r2SCAN+rVV10 gives a-In19.6Sn14.8Ga2.6O63 (remark: a learned potential made the glass) a mass density of 6.616 g cm⁻³, a Young's modulus E of 116 GPa, an average cation coordination number of 5.69, an average bond distance of 2.110 angstrom and a formation energy E_f of -1.78 eV per atom.
r2SCAN with HSE06's shift predicts that a-GeSeS (atomic ratio Ge:Se:S = 27:33:40) (remark: a learned potential made the glass; this method failed a lab check: Tauc gap, between like materials) has a calculated E_Tauc of 2.00 eV.
r2SCAN predicts that amorphous As11Ge11Se78 (remark: a learned potential made the glass) has a static dielectric constant of 8.24.
r2SCAN with HSE06's shift predicts that a-GaGeSe (atomic ratio Ga:Ge:Se = 25:14:61) (remark: a learned potential made the glass) has an index of refraction at 1550 nm of 2.628.
r2SCAN+rVV10 gives amorphous Sb31Ge6Se63 (remark: a learned potential made the glass) a mass density of 5.007 g cm⁻³, a Young's modulus E of 18.2 GPa, an average atomic coordination of 2.57, an average bond distance of 2.586 angstrom and a formation energy E_f of -0.180 eV per atom.
r2SCAN+rVV10 gives amorphous Ge42Sb24Se34 (remark: a learned potential made the glass) a mass density of 5.234 g cm⁻³, a Young's modulus E of 35.6 GPa, an average atomic coordination of 3.15, an average bond distance of 2.574 angstrom and a formation energy E_f of -0.0249 eV per atom.
r2SCAN with HSE06's shift predicts that a-Ti15.9Pb13Hf4.4Nb3.7O63 (remark: a learned potential made the glass) has a calculated E_Tauc of 3.75 eV and an index of refraction at 633 nm of 2.312.
r2SCAN+rVV10 predicts that amorphous In53Ge22Zn13Al12 oxide (remark: a learned potential made the glass) has a mass density of 5.732 g cm⁻³, a Young's modulus E of 99.8 GPa, an average cation coordination number of 5.07, an average bond distance of 2.029 angstrom and a formation energy E_f of -1.91 eV per atom.
a learned potential predicts that amorphous As27Si19Ge14Te32.8Se7.2 has a mass density of 4.519 g cm⁻³, an atom density of 32.68 atoms/nm³ and an average coordination number Z of 2.952.
r2SCAN with HSE06's shift predicts that a-Hf19.3Si9Ti5O66.7 (remark: a learned potential made the glass) has a calculated E_Tauc of 4.24 eV and an index of refraction at 633 nm of 1.954.
r2SCAN+rVV10 gives a-Al24.9Mg8Ti7.2O59.8 (remark: a learned potential made the glass) a mass density of 3.270 g cm⁻³, a Young's modulus E of 138 GPa, an average cation coordination number of 4.83, an average bond distance of 1.881 angstrom and a formation energy E_f of -3.20 eV per atom.
a learned potential gives a-Si15.3Y11.6Ta7.2O65.9 a mass density of 4.498 g cm⁻³, an atom density of 71.09 atoms/nm³ and an average cation coordination number of 5.226.